{"formula": "ordered Hf0.5Zr0.5O2", "sg": "Pc, #7", "case": "Hf-site Y, polar orthorhombic phase, Hf and Zr in alternate (001) planes, charge 0, spin 1/2, about C1 symmetry, nucleus: Zr with 7 O at 2.05 to 2.23 Å, 3.16 Å from the atom with the most spin", "xc": "DD-PBE0 on HSE06 geometries", "remark": "a lower, rearranged state exists; the defect's images may have set the spin's place; the isotropic part is numerically unsure by about 3 MHz; the isotropic part lacks core polarization", "a_iso(⁹¹Zr) [MHz]": 3.31}
{"formula": "hydrolysis of the Si–O bond of Si(CH3)2F-OSiH3 (a low-k organosilicate cluster model) in aqueous solution", "case": "neat H₂O, associative path, 3 added explicit H₂O", "xc": "PBE0-D3(BJ)/SMD//B3LYP-D4", "remark": "this method missed its lab check", "Gibbs energy of activation at 25 °C taken as the largest increase from the reactants or any preceding minimum [kJ/mol]": 93.1, "common logarithm of the transition-state theory (TST) rate per bond per second in pure water at 25 °C": -3.5}
{"formula": "Mo_Cu substitutional defect at the Σ5(210)[001] STGB in fcc Cu", "case": "one Mo per 0.14 nm² of grain boundary, 0 K tensile test along the boundary normal without Poisson contraction, 30-site bicrystal, smallest width 3.6 Å, boundary separation 12 Å, strain referenced to the pristine bicrystal length, tensile positive", "xc": "GGA-PBEsol", "stress along the loading direction at 0% strain [GPa]": -4.2, "stress along the loading direction at 3% strain [GPa]": 2.7, "stress along the loading direction at 6% strain [GPa]": 8.6, "stress along the loading direction at 9% strain [GPa]": 13.3, "stress along the loading direction at 12% strain [GPa]": 16.9, "stress along the loading direction at 15% strain [GPa]": 19.5}
{"formula": "C", "sg": "Fd-3m", "case": "Be on C's site next to interstitial H, charge -1, atom: C with 1 H at 1.12 Å, 3 C at 1.52 to 1.53 Å and 1 Be at 1.87 Å, 1.1 Å from the defect", "xc": "r2SCAN ΔSCF", "remark": "such values missed their lab check; one k-point can split like atoms by about 0.3 eV; it made C-H's shift too negative", "ΔE_B(C 1s) relative to the perfect crystal [eV]": -1.34}
{"formula": "splitting of surface-bound SiH4 into adsorbed SiH3 and one hydrogen adatom on the silicon-terminated (10-12) face of TaSi2 precovered with 9.2 chlorine atoms per square nanometer", "case": "slab cell with a surface area of 1.53 nm²", "xc": "r2SCAN+rVV10//rev-vdW-DF2", "remark": "the same calculation in rev-vdW-DF2 missed its lab check on clean surfaces' barriers; the surface itself rearranges; an adsorbed state may be short-lived; the layer has a lower arrangement that the search missed; the layer rearranges into a higher form than its reference, and a lower one may exist; may include a further rebuilding of the surface; the layer is metastable", "activation energy from the adsorbed reactant [eV]": 0.93}
{"formula": "initially bare CoSi2(111), ending in a Si-Co-Si trilayer, after adsorbing 8.2 I per nm²", "case": "1.10 nm² cell", "xc": "r2SCAN+rVV10", "work function [eV]": 4.08, "shift in work function (ΔΦ) caused by the surface modification [eV]": -1.25}
{"formula": "clean monoclinic ZrO2(-111) surface", "case": "C atom (bonded to 2 C and F) of intact adsorbed hexafluorobutadiene, coverage = 0.75/nm2", "xc": "HSE06 ΔSCF on r2SCAN+rVV10 geometries", "remark": "its lab check passed, but had no case like this; at best metastable, as a reacted form is lower", "BE(C 1s) relative to E_vac of the surface prior to adsorption (single-line experimental calibration) [eV]": 292.44}
{"formula": "C interstitial near the interface of SiO2 on both c-plane faces of 4H-SiC (model no. 3)", "case": "depth 5.4 Å into 4H-SiC measured from interface 2, the (000-1) C face of 4H-SiC facing SiO2, 1 C and 2 Si bonding partners at charge +2, 4 Si at charge -2", "xc": "TASK", "remark": "one site in one model; the same calculation in HSE06 missed its lab check", "disproportionation energy U_eff for 2 D^q → D^(q+1) + D^(q−1), q = +1 [eV]": 0.66, "disproportionation energy U_eff for 2 D^q → D^(q+1) + D^(q−1), q = 0 [eV]": 1.14}
{"formula": "aminated (001) surface of monoclinic HfO2 with 3.8 bridging NH2 and 3.8 bridging OH groups per nm²", "case": "surface Hf atom (bonded to 5 O and N, and to N of the adsorbate; 1.2 Å below the adsorbate-free surface's top heavy atom) beside reacted Sn(NMe2)4 (turned into C8H25N4Sn (with H from the slab, on Hf and N)), coverage = 0.95/nm2", "xc": "r2SCAN ΔSCF on r2SCAN+rVV10 geometries", "remark": "its lab check passed, but had no case like this; the surface is metastable, as it has a lower form; its calibration, in a metal, may not carry over; other products may be lower; less sure for a transition metal in a compound", "BE(Hf 4f7/2) relative to E_vac of the surface prior to adsorption (single-line experimental calibration) [eV]": 20.75}
{"formula": "half-reaction [Ru(C2H6O7P2)(H2O)4]⁺(aq) + e⁻ → [Ru(C2H6O7P2)(H2O)4](aq)", "case": "ligand, in any protonation state: 1-hydroxyethane-1,1-diphosphonate", "xc": "PBE0-D3(BJ)/SMD//B3LYP-D4 with no outer waters and a literature proton hydration energy", "remark": "the same calculation in ωB97M-V/SMD missed its lab check; the method's mean absolute error on like measurements is 0.38 V", "standard reduction potential on the SHE scale [V]": 0.07}
{"formula": "non-crystalline In–Ga–Zn oxide with [In]:[Ga]:[Zn] = 2:3:1", "case": "In atom (bonded to 5 O; to 6 O without the defect; 2.26 Å from the defect) at an O vacancy (charge +2; the missing O was bonded to 2 In, 1 Ga and 1 Zn; nearest metals In at 2.3 Å, Zn at 2.3 Å, In at 2.9 Å, Ga at 2.9 Å and Ga at 3.4 Å)", "xc": "r²SCAN", "remark": "not checked against measurements; a learned potential made the glass; without the cell's charged background, about 0.2 eV higher per unit of positive charge; with the core hole its sign may differ", "initial-state contribution to the In 1s binding energy shift from the average over In atoms in the defect-free film [eV]": 0.44, "In 1s binding energy shift in the initial-state approximation, relative to the same atom without the defect [eV]": 0.31}
{"formula": "amorphous In-Ga oxide (In:Ga = 3:1)", "case": "In atom (bonded to 5 O; 3.86 Å from the defect) at an O vacancy (charge 0; the missing O was bonded to 2 In and 2 Ga; nearest metals Ga at 1.5 Å, Ga at 1.7 Å, In at 2.5 Å, In at 2.7 Å and In at 3.6 Å)", "xc": "r²SCAN", "remark": "not checked against measurements; a learned potential made the glass; with the core hole its sign may differ", "initial-state contribution to the In 1s binding energy shift from the average over In atoms in the defect-free film [eV]": 0.14, "In 1s binding energy shift in the initial-state approximation, relative to the same atom without the defect [eV]": -0.12}
{"formula": "Zn(C2H5)F on Pt(111)", "xc": "RPBE//rev-vdW-DF2", "remark": "the same calculation in rev-vdW-DF2 missed its lab check", "adsorption energy ΔE_ads (exothermic negative) [eV]": -0.19, "reaction energy to form it from solid zinc and gaseous CH4, HF and H2 [eV]": 1.47}
{"formula": "purple plague (AuAl2)", "sg": "Fm-3m, #225", "case": "He bound to the Au vacancy, helium with 8 Al and 5 Au in its coordination shell", "xc": "RPBE on rescaled r2SCAN geometries", "remark": "not checked against measurements; a site further from the vacancy may bind it more", "interstitial He–vacancy binding energy without zero-point correction (positive = attractive) [eV]": -0.09, "zero-point-corrected vacancy binding energy E_bind of interstitial He (ZPE from r2SCAN, positive when binding is favorable) [eV]": -0.09}
{"formula": "one Co adatom at the A step of Au(111), the step with a square microfacet", "xc": "transition-state theory on PBEsol with r2SCAN+rVV10's prefactor", "remark": "the same calculation in r2SCAN+rVV10 missed its lab check on barriers; the prefactor is assumed, and may be tenfold off; only a scale, as the barrier is under 3 kT", "exchange-mediated step-descent rate per path, 100 °C [s⁻¹]": 1.1e+11, "exchange-mediated step-descent rate per path, 250 °C [s⁻¹]": 2.4e+11, "exchange-mediated step-descent rate per path, 400 °C [s⁻¹]": 3.8e+11}
{"formula": "amorphous In-Ga-Zn oxide (In:Ga:Zn = 1:3:6)", "case": "Zn atom (bonded to 5 O; to 4 O without the defect; 3.68 Å from the defect) at an O vacancy holding one H (charge -1; as H on metal; the missing O was bonded to 1 Ga and 2 Zn; nearest metals Ga at 1.8 Å, Zn at 1.9 Å, Zn at 2.5 Å, Ga at 2.9 Å and Zn at 3.4 Å)", "xc": "HSE06 on r2SCAN geometries", "remark": "such values missed their lab check; a learned potential made the glass; it may ionize in a larger cell; metals trap two of the electrons, and in HSE06 such forms are almost never as stable as charge +1", "C_Q(⁶⁷Zn) [MHz]": 12.4}
{"formula": "gallium nitride (GaN)", "sg": "P63mc, #186", "case": "Cu_Ga at a c-type screw threading dislocation, screw dislocation, b = [0001], line parallel to b, lowest-energy core configuration found, 1 defect per 10.4 Å of dislocation length", "xc": "HSE06 on r2SCAN geometries", "remark": "not checked against measurements", "stable q (core site, E_F − E_V = E_g/2) [e]": 1, "ground-state charge of the defect in bulk material away from the dislocation, E_F at the middle of the band gap [e]": -1, "charge transition level ε(+1/0) at the dislocation core, relative to the bulk VBM [eV]": 1.81, "charge transition level ε(0/-2) at the dislocation core, relative to the bulk VBM [eV]": 2.75, "+1/0 charge-state transition energy in the bulk crystal, away from the dislocation, referenced to the bulk valence band edge [eV]": 0.30, "0/-1 charge-state transition energy in the bulk crystal, away from the dislocation, referenced to the bulk valence band edge [eV]": 0.99}
{"formula": "protolytic ligand exchange Rh(Me-amd)(CO)2 + HCl → RhCl(CO)2 + HMe-amd in the gas phase", "case": "HMe-amd: N,N'-dimethylacetamidine, Me-amd: N,N'-dimethylacetamidinate", "xc": "ωB97X-D3(BJ)", "reaction entropy change ΔS at 298 K and a pressure of 1 bar [J/(mol K)]": 50.5}
{"formula": "aqueous H2O2 oxidation of Si–H in Si(SiH3)F2-H with NH3 present, a cluster model of Si", "case": "1 mol dm⁻³ preassociated etchant, 3 further water molecules treated explicitly, oxidation in more than one elementary step", "xc": "ωB97M-V/SMD//B3LYP-D4", "remark": "this method missed its lab check; probably too high, as this functional overestimates saddles with a long O-O bond", "electronic energy of transition state 2 with respect to the isolated reactants, H-O formation, Si-H cleavage, O-O cleavage and H transfer [kJ/mol]": 0.9}
{"formula": "defect-free O site near the interface of a-SiO2 on the β-Ga2O3(-201) surface", "case": "0.4 Å into the amorphous SiO2 from interface 1, total charge +1, reaction: O-H → H on another O, sought towards the channel's middle", "xc": "r²SCAN", "remark": "one path at one site in one model; the reactants have a lower arrangement; only H's modes are counted, with one too many at the saddle; not checked against measurements", "ΔE_ZPE‡ (forward, H) [eV]": -0.099, "ΔZPE of the forward barrier for D [eV]": -0.070, "zero-point correction to the reverse barrier with hydrogen [eV]": -0.120, "ZPE correction to the reverse activation energy (D) [eV]": -0.085, "ZPE correction to the reaction energy (H) [eV]": 0.021, "difference in zero-point energy between products and reactants, with deuterium [eV]": 0.015}
{"formula": "Nb4N3", "sg": "I4/mmm, #139", "case": "Zn diffusing by the vacancy mechanism, replacing niobium, with a niobium-site vacancy as its partner", "xc": "r²SCAN", "remark": "not checked against measurements", "binding energy of the solute–vacancy pair (positive values mean binding) [eV]": 0.30}
{"formula": "Pca2₁ ZrO2 with 6.25% Nb on cation sites and 3.12% N on anion sites", "case": "no applied stress, Zr30Nb2O62N2 quasirandom supercell (one configuration), homogeneous reversal via polar-spacer layer interchange", "xc": "r2SCAN+rVV10", "remark": "not checked against measurements; the band's highest image may be no saddle; another path to the same state is lower", "polarisation switching barrier [meV per formula unit]": 95.2}
{"formula": "amorphous Ga-Zn-O with Ga:Zn = 1:1", "case": "O atom (neighbours Ga at 1.84 Å (which has 4 O), Ga at 1.93 Å (5 O), Zn at 2.12 Å (3 O), Zn at 2.23 Å (4 O); 2.57 Å from the defect) at interstitial H (charge -1; as H on metal; nearest metals Zn at 1.7 Å, Zn at 1.7 Å, Zn at 2.8 Å, Zn at 3.1 Å and Ga at 3.2 Å)", "xc": "r²SCAN", "remark": "such values missed their lab check; a learned potential made the glass; usually not the lowest form at this charge", "C_Q (e²qQ/h) of ¹⁷O [MHz]": 3.85, "electric field gradient asymmetry parameter": 0.79}
{"formula": "reaction Mo(cyclo[CCHCHCHCH])* → Mo* + cyclo[CCHCHCHCH]* on Mo/N-terminated β-Mo2N(001)", "xc": "optB88-vdW//rev-vdW-DF2", "remark": "this method puts whole depositions too far uphill", "ΔE of reaction with adsorbates at infinite separation [eV]": 0.58}